Relaxed structures from a DFT study of an ordered monolayer of the aminosilane C8H21NSi (O-H* + R-SiMe2(NMe2) → O-SiMe2R* + HNMe2, R = butyl) on hydroxylated α-Al2O3(1-102), with 4.1 terminal OH and 4.1 bridging OH per nm²

They can include metastable forms, forms that only their symmetry keeps from distorting, and reference structures, such as a clean host or a free molecule. Many lattices were held, and may come from another functional. Learned potentials proposed many of the starting structures, and made any amorphous part.

A slab (36 Al, 12 C, 40 H, 60 O and 2 Si atoms), relaxed in rev-vdW-DF2 with the first 39 atoms held:
150
Lattice="-5.94 9.0178 0 -6.6137 -2.2544 0 0 0 42" pbc="T T F"
H -1.489 0.597 1
H -5.673 2.852 1
H -9.858 5.106 1
O -1.614 0.006 1.743
O -5.799 2.261 1.743
O -9.983 4.515 1.743
H -4.598 1.31 2.363
H -8.782 3.564 2.363
H -6.353 8.073 2.363
O -4.208 0.655 3.026
O -8.393 2.909 3.026
O -5.964 7.418 3.026
O -2.246 2.509 3.115
O -6.431 4.764 3.115
O -10.615 7.018 3.115
Al -2.318 0.653 3.254
Al -6.503 2.907 3.254
Al -10.687 5.162 3.254
Al -5.601 -0.565 3.575
Al -3.171 3.943 3.575
Al -7.356 6.198 3.575
O -7.16 -1.358 4.113
O -6.412 1.123 4.067
O -4.731 3.15 4.113
O -8.915 5.405 4.113
O -3.983 5.632 4.067
O -8.167 7.887 4.067
Al -7.931 0.289 4.807
Al -5.502 4.797 4.807
Al -9.686 7.052 4.807
Al -4.603 1.466 4.877
Al -8.788 3.721 4.877
Al -6.359 8.23 4.877
O -4.794 -0.462 5.235
O -2.807 1.322 5.219
O -8.979 1.793 5.235
O -6.992 3.576 5.219
O -11.176 5.831 5.219
O -6.55 6.302 5.235
O -7.321 -0.106 6.557
O -5.306 1.715 6.577
O -9.491 3.97 6.578
O -4.891 4.403 6.557
O -9.076 6.657 6.557
O -7.063 8.478 6.577
Al -5.509 -0.198 6.946
Al -2.211 0.923 6.917
Al -6.396 3.176 6.917
Al -3.079 4.311 6.946
Al -10.581 5.43 6.916
Al -7.263 6.565 6.945
O -2.954 2.599 7.648
O -7.138 4.852 7.645
O -11.324 7.107 7.645
O -3.702 0.09 7.663
O -7.887 2.343 7.661
O -5.457 6.852 7.664
Al -7.763 0.633 8.367
Al -4.443 1.765 8.391
Al -8.626 4.018 8.39
Al -5.333 5.14 8.365
Al -9.518 7.396 8.361
Al -6.199 8.527 8.392
O -1.348 0.971 8.733
O -5.534 3.225 8.732
O -9.716 5.479 8.734
O -5.952 0.54 8.757
O -3.523 5.051 8.758
O -7.707 7.299 8.754
O -4.292 -1.361 10.071
O -8.473 0.894 10.083
O -3.853 1.365 10.088
O -8.035 3.612 10.08
O -6.047 5.401 10.08
O -5.604 8.12 10.086
Al -2.052 1.224 10.427
Al -6.244 3.473 10.424
Al -10.417 5.725 10.425
Al -5.343 0.148 10.502
Al -9.515 2.408 10.504
Al -7.096 6.902 10.499
O -1.925 -0.463 11.198
O -6.112 1.797 11.224
O -10.29 4.055 11.236
O -6.859 -0.696 11.261
O -4.434 3.82 11.251
O -8.615 6.067 11.271
Al -7.675 0.994 11.783
Al -5.242 5.502 11.77
Al -9.426 7.764 11.75
Al -4.338 2.046 12.089
Al -6.105 8.798 12.082
O -4.418 0.179 12.221
O -8.606 2.439 12.226
Al -8.547 4.293 12.154
O -6.176 6.942 12.227
O -2.451 2.032 12.325
O -10.827 6.548 12.31
O -6.642 4.299 12.351
H -2.053 1.357 12.999
H -6.211 3.618 12.988
H -10.442 5.865 12.961
O -0.907 0.413 13.593
O -5.042 2.665 13.615
O -9.302 4.883 13.673
H -0.996 -0.155 14.375
H -6.719 0.113 14.527
H -7.641 1.654 14.525
H -6.983 6.34 14.716
H -3.736 0.12 14.848
C -6.871 1.069 15.064
Si -5.262 2.043 15.135
H -10.939 7.075 15.147
Si -9.19 5.294 15.273
H -11.63 5.472 15.427
C -7.734 6.476 15.514
H -8.093 7.52 15.473
C -3.819 0.928 15.593
H -2.868 1.489 15.6
C -10.807 6.148 15.737
H -4.645 4.264 15.815
H -7.298 0.82 16.05
H -8.36 3.026 16.005
C -5.314 3.528 16.298
H -6.319 3.983 16.281
C -9.025 3.802 16.403
H -7.236 6.34 16.488
H -3.949 0.466 16.587
H -10.012 3.343 16.567
H -6.416 -0.936 17.004
C -10.951 6.463 17.234
H -6.498 8.76 17.241
H -8.638 4.108 17.389
C -6.337 -1.872 17.583
H -10.117 7.114 17.566
H -3.832 2.908 17.764
C -4.87 3.292 17.75
H -10.86 5.532 17.825
H -5.784 1.342 18.013
H -4.839 4.254 18.298
C -5.768 2.323 18.524
H -6.81 2.692 18.499
C -6.49 -1.576 19.074
H -0.822 1.201 19.289
H -5.667 -0.939 19.438
H -5.803 8.767 19.667
H -4.296 1.722 20.017
C -5.319 2.132 19.972
H -5.981 1.443 20.518
H -5.313 3.093 20.512

A slab (36 Al, 12 C, 40 H, 60 O and 2 Si atoms), relaxed in rev-vdW-DF2 with the first 39 atoms held:
150
Lattice="12.5537 -6.7633 0 2.4292 4.5089 0 0 0 42" pbc="T T F"
H 13.494 -1.657 1
H 9.31 0.597 1
H 5.125 2.852 1
O 13.369 -2.248 1.743
O 9.184 0.006 1.743
O 5 2.261 1.743
H 10.385 -0.945 2.363
H 6.201 1.31 2.363
H 2.016 3.564 2.363
O 10.775 -1.6 3.026
O 6.59 0.655 3.026
O 2.405 2.909 3.026
O 10.308 -4.254 3.115
O 6.123 -1.999 3.115
O 1.938 0.255 3.115
Al 12.665 -1.601 3.254
Al 8.48 0.653 3.254
Al 4.296 2.907 3.254
Al 9.382 -2.82 3.575
Al 5.198 -0.565 3.575
Al 1.013 1.689 3.575
O 12.008 -5.867 4.113
O 7.823 -3.613 4.113
O 12.756 -3.385 4.067
O 3.639 -1.358 4.113
O 8.571 -1.131 4.067
O 4.387 1.123 4.067
Al 11.237 -4.22 4.807
Al 7.052 -1.966 4.807
Al 2.868 0.289 4.807
Al 10.38 -0.788 4.877
Al 6.195 1.466 4.877
Al 2.01 3.721 4.877
O 10.189 -2.716 5.235
O 12.176 -0.933 5.219
O 6.004 -0.462 5.235
O 7.991 1.322 5.219
O 1.819 1.793 5.235
O 3.807 3.576 5.219
O 11.847 -4.614 6.554
O 13.861 -2.793 6.575
O 7.662 -2.36 6.558
O 9.674 -0.538 6.577
O 3.48 -0.106 6.556
O 5.494 1.715 6.578
Al 9.474 -2.451 6.946
Al 12.77 -1.332 6.917
Al 5.292 -0.198 6.947
Al 8.586 0.924 6.918
Al 1.106 2.056 6.946
Al 4.404 3.176 6.917
O 9.598 -4.163 7.64
O 5.416 -1.91 7.649
O 1.233 0.343 7.645
O 11.278 -2.164 7.658
O 7.097 0.088 7.664
O 2.914 2.343 7.66
Al 11.405 -3.876 8.359
Al 7.22 -1.622 8.37
Al 10.538 -0.487 8.388
Al 3.039 0.633 8.362
Al 6.358 1.762 8.396
Al 2.169 4.021 8.387
O 11.202 -5.791 8.727
O 13.218 -3.971 8.748
O 7.021 -3.536 8.738
O 2.84 -1.284 8.732
O 9.028 -1.708 8.763
O 4.851 0.537 8.757
O 10.69 -3.611 10.065
O 6.513 -1.361 10.091
O 11.125 -0.887 10.075
O 2.332 0.895 10.074
O 6.954 1.357 10.089
O 2.765 3.616 10.078
Al 10.489 -5.539 10.421
Al 6.323 -3.288 10.435
Al 2.133 -1.031 10.422
Al 13.832 -4.364 10.492
Al 9.65 -2.098 10.506
Al 5.461 0.145 10.505
O 12.313 -5.205 11.243
O 13.059 -2.716 11.196
O 4.688 1.796 11.211
O 8.122 -2.936 11.273
O 3.941 -0.698 11.27
O 8.884 -0.442 11.27
Al 11.501 -3.518 11.748
Al 7.313 -1.253 11.787
Al 3.128 0.999 11.773
Al 14.817 -2.465 12.078
Al 10.648 -0.211 12.14
Al 6.426 2.038 12.118
O 10.575 -2.073 12.205
O 6.371 0.183 12.227
O 2.193 2.442 12.221
O 10.111 -4.736 12.293
O 5.901 -2.468 12.35
O 1.725 -0.214 12.3
H 10.524 -5.402 12.974
H 6.282 -3.136 13.002
H 2.133 -0.893 12.951
O 14.082 -1.794 13.586
O 5.658 2.629 13.628
O 10.047 0.38 13.719
H 3.317 0.774 14.223
H 10.485 -2.684 14.398
H 13.981 -2.343 14.38
H 4.825 -0.179 14.403
H 8.061 -0.978 14.493
H 6.428 -1.663 14.815
C 4.195 0.587 14.873
H 10.526 -4.359 15.044
Si 8.204 -3.417 15.102
C 7.483 -1.675 15.131
Si 5.102 2.183 15.119
C 10.083 -3.357 15.17
H 1.496 -0.069 15.431
H 2.802 3.055 15.397
C 3.791 3.396 15.75
H 3.781 0.192 15.811
H 7.314 1.418 15.956
H 7.512 -1.253 16.149
H 10.4 -2.981 16.157
C 6.451 1.937 16.413
H 10.58 -0.843 16.602
H 4.405 -1.593 16.749
H 9.023 -0.019 16.663
C 10.111 0.158 16.657
H 3.759 3.383 16.853
H 5.925 0.063 17.385
C 5.954 1.14 17.635
H 4.91 1.413 17.888
C 8.085 -3.672 17.975
H 9.143 -3.351 17.95
H 7.497 -2.743 18.109
H 7.878 1.182 18.605
C 6.822 1.35 18.877
H 10.991 -0.934 19.112
H 4.324 -2.098 19.183
H 9.288 -0.483 19.179
C 10.311 -0.065 19.197
H 6.575 -0.62 19.778
C 6.441 0.442 20.045
H 5.384 0.579 20.33
C 8.122 -3.85 20.521
H 9.139 -3.425 20.562
H 7.412 -3.016 20.649
H 7.058 0.645 20.934
H 10.434 -0.016 21.382

A slab (36 Al, 12 C, 40 H, 60 O and 2 Si atoms), relaxed in rev-vdW-DF2 with the first 39 atoms held:
150
Lattice="-5.94 9.0178 0 -6.6137 -2.2544 0 0 0 42" pbc="T T F"
H -1.489 0.597 1
H -5.673 2.852 1
H -9.858 5.106 1
O -1.614 0.006 1.743
O -5.799 2.261 1.743
O -9.983 4.515 1.743
H -4.598 1.31 2.363
H -8.782 3.564 2.363
H -6.353 8.073 2.363
O -4.208 0.655 3.026
O -8.393 2.909 3.026
O -5.964 7.418 3.026
O -2.246 2.509 3.115
O -6.431 4.764 3.115
O -10.615 7.018 3.115
Al -2.318 0.653 3.254
Al -6.503 2.907 3.254
Al -10.687 5.162 3.254
Al -5.601 -0.565 3.575
Al -3.171 3.943 3.575
Al -7.356 6.198 3.575
O -7.16 -1.358 4.113
O -6.412 1.123 4.067
O -4.731 3.15 4.113
O -8.915 5.405 4.113
O -3.983 5.632 4.067
O -8.167 7.887 4.067
Al -7.931 0.289 4.807
Al -5.502 4.797 4.807
Al -9.686 7.052 4.807
Al -4.603 1.466 4.877
Al -8.788 3.721 4.877
Al -6.359 8.23 4.877
O -4.794 -0.462 5.235
O -2.807 1.322 5.219
O -8.979 1.793 5.235
O -6.992 3.576 5.219
O -11.176 5.831 5.219
O -6.55 6.302 5.235
O -7.321 -0.106 6.556
O -5.306 1.715 6.576
O -9.491 3.97 6.577
O -4.891 4.403 6.556
O -9.076 6.657 6.556
O -7.062 8.478 6.577
Al -5.509 -0.198 6.946
Al -2.211 0.923 6.918
Al -6.396 3.177 6.917
Al -3.079 4.311 6.946
Al -10.581 5.431 6.917
Al -7.263 6.565 6.946
O -2.954 2.599 7.646
O -7.138 4.852 7.644
O -11.323 7.107 7.645
O -3.702 0.09 7.663
O -7.887 2.343 7.659
O -5.457 6.852 7.664
Al -7.763 0.634 8.366
Al -4.443 1.766 8.391
Al -8.626 4.018 8.39
Al -5.333 5.14 8.365
Al -9.517 7.396 8.361
Al -6.199 8.527 8.392
O -1.349 0.971 8.732
O -5.534 3.225 8.732
O -9.715 5.48 8.733
O -5.951 0.541 8.755
O -3.523 5.051 8.756
O -7.707 7.3 8.755
O -4.29 -1.361 10.071
O -8.474 0.895 10.079
O -3.852 1.365 10.087
O -8.035 3.613 10.078
O -6.047 5.402 10.079
O -5.604 8.122 10.085
Al -2.051 1.224 10.427
Al -6.244 3.475 10.425
Al -10.417 5.726 10.425
Al -5.342 0.148 10.5
Al -9.517 2.408 10.502
Al -7.095 6.903 10.501
O -1.923 -0.461 11.204
O -6.111 1.797 11.222
O -10.29 4.055 11.231
O -6.859 -0.695 11.253
O -4.434 3.82 11.251
O -8.613 6.067 11.275
Al -7.673 0.994 11.778
Al -5.241 5.504 11.771
Al -9.425 7.764 11.752
Al -4.339 2.046 12.088
Al -6.103 8.801 12.083
O -4.419 0.179 12.221
O -8.606 2.437 12.222
Al -8.548 4.29 12.152
O -6.173 6.945 12.225
O -2.452 2.033 12.32
O -6.643 4.298 12.347
O -10.825 6.547 12.308
H -2.053 1.369 13.002
H -6.212 3.617 12.984
H -10.445 5.857 12.956
O -0.889 0.439 13.59
O -5.044 2.664 13.613
O -9.318 4.857 13.672
H -0.882 -0.056 14.425
H -6.759 0.17 14.56
H -7.658 1.721 14.563
H -3.775 0.1 14.87
H -8.016 7.448 14.885
H -6.845 6.118 15.015
C -6.892 1.128 15.096
Si -5.259 2.065 15.143
H -10.973 7.065 15.116
Si -9.203 5.31 15.26
H -11.645 5.458 15.428
C -7.778 6.524 15.438
C -3.84 0.92 15.603
H -2.878 1.462 15.601
C -10.829 6.15 15.722
H -4.534 4.257 15.795
H -7.308 0.89 16.089
H -8.243 3.133 16.088
C -5.243 3.566 16.289
H -6.221 4.077 16.266
C -8.975 3.87 16.44
H -7.598 6.797 16.491
H -3.977 0.475 16.603
H -9.928 3.346 16.603
H -6.453 -0.928 16.953
C -10.97 6.492 17.214
H -6.517 8.767 17.242
H -8.632 4.241 17.422
H -10.14 7.155 17.529
C -6.359 -1.847 17.557
C -4.81 3.327 17.744
H -3.794 2.888 17.761
H -10.87 5.572 17.822
H -5.831 1.435 18.036
H -4.725 4.295 18.277
C -5.757 2.421 18.533
H -6.777 2.848 18.506
C -6.501 -1.511 19.041
H -0.845 1.245 19.253
H -5.692 -0.84 19.374
H -12.392 6.597 19.661
H -4.315 1.76 20.03
C -5.314 2.226 19.982
H -6.011 1.581 20.539
H -5.254 3.192 20.509

A slab (24 Al, 6 C, 22 H, 40 O and 1 Si atoms), relaxed in rev-vdW-DF2 with the first 26 atoms held:
93
Lattice="-1.7554 6.7633 0 -6.6137 -2.2544 0 0 0 42" pbc="T T F"
H -1.489 0.597 1
H -5.673 2.852 1
O -1.614 0.007 1.743
O -5.798 2.261 1.743
H -4.598 1.31 2.363
H -2.169 5.819 2.363
O -4.208 0.655 3.026
O -1.779 5.164 3.026
O -2.246 2.509 3.115
O -6.431 4.764 3.115
Al -2.318 0.653 3.254
Al -6.503 2.907 3.254
Al -5.601 -0.565 3.575
Al -3.171 3.944 3.575
O -0.546 0.896 4.113
O -6.412 1.123 4.067
O -4.731 3.15 4.113
O -3.983 5.632 4.067
Al -1.317 2.543 4.807
Al -5.502 4.798 4.807
Al -4.603 1.466 4.877
Al -2.174 5.975 4.877
O -4.794 -0.462 5.235
O -2.807 1.322 5.219
O -6.992 3.576 5.219
O -2.365 4.047 5.235
O -5.306 1.715 6.578
O -0.707 2.149 6.557
O -4.891 4.403 6.556
O -2.877 6.224 6.577
Al -5.508 -0.198 6.946
Al -2.211 0.923 6.918
Al -6.396 3.176 6.917
Al -3.078 4.311 6.946
O -2.953 2.598 7.646
O -7.138 4.853 7.644
O -3.701 0.09 7.663
O -1.272 4.598 7.663
Al -4.442 1.765 8.391
Al -1.148 2.887 8.366
Al -5.333 5.142 8.362
Al -2.013 6.274 8.391
O -1.346 0.972 8.734
O -5.533 3.225 8.731
O -5.951 0.54 8.757
O -3.521 5.047 8.753
O -4.293 -1.359 10.072
O -3.851 1.365 10.086
O -1.857 3.146 10.082
O -8.033 3.616 10.086
Al -2.052 1.221 10.428
Al -6.234 3.473 10.424
Al -5.34 0.15 10.504
Al -2.907 4.654 10.498
O -1.924 -0.46 11.206
O -6.11 1.796 11.224
O -4.429 3.816 11.249
O -6.858 -0.695 11.271
Al -1.061 3.25 11.779
Al -5.241 5.509 11.754
Al -4.343 2.047 12.1
Al -1.912 6.546 12.095
O -4.417 0.183 12.221
O -1.995 4.692 12.224
O -2.453 2.034 12.332
O -6.631 4.294 12.319
H -2.056 1.358 13
H -6.212 3.626 12.977
O -0.888 0.41 13.619
O -5.061 2.671 13.624
H -1.06 -0.203 14.353
H -6.894 0.248 14.584
H -1.146 4.062 14.807
H -3.967 -0.022 14.909
Si -5.289 2.064 15.148
C -6.942 1.172 15.191
H -3.911 4.904 15.44
H -2.921 1.302 15.499
C -3.924 0.851 15.581
H -7.217 0.856 16.213
H -6.114 4.166 16.213
H -3.077 3.608 16.29
C -5.254 3.489 16.381
C -3.943 4.291 16.363
H -0.816 0.006 16.64
H -4.05 0.492 16.616
H -5.408 3.054 17.389
H -1.595 5.466 17.356
C -2.504 6.072 17.494
C -3.748 5.189 17.587
H -2.89 -0.948 17.728
H -0.612 -0.082 18.401
H -3.682 4.546 18.485

A slab (24 Al, 6 C, 22 H, 40 O and 1 Si atoms), relaxed in rev-vdW-DF2 with the first 26 atoms held:
93
Lattice="8.3691 -4.5089 0 2.4292 4.5089 0 0 0 42" pbc="T T F"
H 9.31 0.597 1
H 5.125 2.852 1
O 9.184 0.006 1.743
O 5 2.261 1.743
H 6.201 1.31 2.363
H 2.016 3.564 2.363
O 6.59 0.655 3.026
O 2.405 2.909 3.026
O 6.123 -1.999 3.115
O 1.938 0.255 3.115
Al 8.48 0.653 3.254
Al 4.296 2.907 3.254
Al 5.198 -0.565 3.575
Al 1.013 1.689 3.575
O 7.823 -3.613 4.113
O 3.639 -1.358 4.113
O 8.571 -1.131 4.067
O 4.387 1.123 4.067
Al 7.052 -1.966 4.807
Al 2.868 0.289 4.807
Al 6.195 1.466 4.877
Al 2.01 3.721 4.877
O 6.004 -0.462 5.235
O 7.991 1.322 5.219
O 1.82 1.793 5.235
O 3.807 3.576 5.219
O 7.662 -2.359 6.555
O 9.678 -0.538 6.576
O 3.477 -0.106 6.559
O 5.491 1.716 6.578
Al 9.475 -2.452 6.946
Al 5.289 -0.197 6.946
Al 8.586 0.922 6.917
Al 4.401 3.178 6.918
O 5.413 -1.909 7.644
O 1.232 0.344 7.648
O 7.094 0.089 7.661
O 2.912 2.344 7.664
Al 7.218 -1.621 8.361
Al 3.037 0.633 8.368
Al 6.353 1.765 8.39
Al 2.171 4.021 8.391
O 7.018 -3.536 8.728
O 9.032 -1.718 8.749
O 2.838 -1.282 8.737
O 4.844 0.547 8.765
O 6.499 -1.357 10.072
O 2.336 0.894 10.085
O 6.938 1.364 10.08
O 2.77 3.62 10.084
Al 6.299 -3.283 10.417
Al 2.147 -1.033 10.434
Al 9.641 -2.119 10.489
Al 5.463 0.162 10.513
O 8.117 -2.953 11.244
O 8.863 -0.459 11.184
O 3.944 -0.684 11.279
O 4.699 1.812 11.275
Al 7.311 -1.26 11.751
Al 3.125 1.004 11.797
Al 10.619 -0.221 12.049
O 6.392 0.185 12.226
Al 6.463 2.049 12.163
O 2.16 2.438 12.201
O 5.929 -2.475 12.326
O 1.714 -0.229 12.302
H 6.344 -3.158 12.985
H 2.078 -0.887 12.971
O 9.915 0.409 13.586
O 5.844 2.654 13.731
H 3.943 1.321 14.036
H 9.719 -0.224 14.297
H 6.226 -0.743 14.44
H 2.238 0.897 14.508
C 3.301 0.801 14.779
Si 3.859 -0.975 15.064
H 8.286 -2.057 15.222
C 5.715 -0.968 15.394
H 6.046 -3.12 15.479
H 3.452 1.39 15.697
H 5.913 -0.088 16.038
C 6.304 -2.216 16.062
C 7.825 -2.144 16.226
H 8.21 -4.286 16.388
C 2.992 -1.559 16.63
H 4.335 3.125 16.59
H 8.082 -1.221 16.779
H 5.595 1.885 16.848
C 8.413 -3.356 16.946
H 5.844 -2.359 17.059
H 1.136 1.235 17.062
H 3.386 -0.978 17.482
H 7.975 -3.471 17.952

A slab (24 Al, 6 C, 22 H, 40 O and 1 Si atoms), relaxed in rev-vdW-DF2 with the first 26 atoms held:
93
Lattice="-1.7554 6.7633 0 -6.6137 -2.2544 0 0 0 42" pbc="T T F"
H -1.489 0.597 1
H -5.673 2.852 1
O -1.614 0.007 1.743
O -5.798 2.261 1.743
H -4.598 1.31 2.363
H -2.169 5.819 2.363
O -4.208 0.655 3.026
O -1.779 5.164 3.026
O -2.246 2.509 3.115
O -6.431 4.764 3.115
Al -2.318 0.653 3.254
Al -6.503 2.907 3.254
Al -5.601 -0.565 3.575
Al -3.171 3.944 3.575
O -0.546 0.896 4.113
O -6.412 1.123 4.067
O -4.731 3.15 4.113
O -3.983 5.632 4.067
Al -1.317 2.543 4.807
Al -5.502 4.798 4.807
Al -4.603 1.466 4.877
Al -2.174 5.975 4.877
O -4.794 -0.462 5.235
O -2.807 1.322 5.219
O -6.992 3.576 5.219
O -2.365 4.047 5.235
O -5.306 1.715 6.576
O -0.707 2.149 6.556
O -4.891 4.403 6.555
O -2.877 6.224 6.576
Al -5.508 -0.198 6.946
Al -2.21 0.923 6.917
Al -6.396 3.176 6.917
Al -3.078 4.311 6.946
O -2.953 2.598 7.645
O -7.138 4.852 7.644
O -3.701 0.089 7.661
O -1.272 4.598 7.664
Al -4.442 1.764 8.39
Al -1.148 2.887 8.366
Al -5.332 5.141 8.361
Al -2.013 6.274 8.391
O -1.347 0.972 8.733
O -5.532 3.225 8.73
O -5.951 0.539 8.755
O -3.52 5.047 8.753
O -4.292 -1.361 10.07
O -3.85 1.362 10.083
O -1.859 3.148 10.081
O -8.033 3.616 10.086
Al -2.054 1.221 10.427
Al -6.233 3.473 10.424
Al -5.338 0.148 10.501
Al -2.908 4.655 10.5
O -1.923 -0.46 11.21
O -6.108 1.796 11.22
O -6.861 -0.694 11.262
O -4.426 3.815 11.252
Al -1.058 3.25 11.775
Al -5.242 5.506 11.756
Al -4.356 2.037 12.109
Al -1.909 6.552 12.094
O -4.417 0.179 12.216
O -1.989 4.693 12.228
O -2.456 2.039 12.34
O -6.631 4.291 12.315
H -2.045 1.359 12.999
H -6.227 3.617 12.978
O -0.871 0.437 13.616
O -5.115 2.641 13.623
H -1.017 -0.179 14.355
H -2.678 4.089 14.749
H -4.341 0.22 15.243
H -2.776 1.079 15.21
Si -4.675 2.68 15.224
H -6.977 4.694 15.234
H -4.029 5.088 15.366
C -3.5 4.125 15.485
C -3.788 1.082 15.647
H -7.001 2.224 15.929
H -6.963 -0.409 16.068
C -6.221 2.929 16.276
C -6.762 4.367 16.271
H -3.065 4.107 16.498
H -5.979 5.052 16.645
H -3.678 0.948 16.736
H -2.207 6.16 16.749
C -6.761 -0.742 17.101
C -8.023 4.574 17.115
H -5.989 2.626 17.316
H -6.009 -0.061 17.529
H -1.077 1.632 17.681
H -7.817 4.255 18.155
